DFT results

[r²SCAN+rVV10//rev-vdW-DF2] the reaction H2O* + O* → 2 OH* on Ru(0001) precovered with 11.8 O per nm², 1.02 nm² cell (remark: not checked against measurements; the layer rearranges into a higher form than its reference, and a lower one may exist): ΔE of reaction with adsorbates at infinite separation = 0.25 eV
[r²SCAN+rVV10//rev-vdW-DF2] the reaction CpH* → (Cp)* + H* on Mo(321) (remark: not checked against measurements): ΔE of reaction with adsorbates at infinite separation = -1.17 eV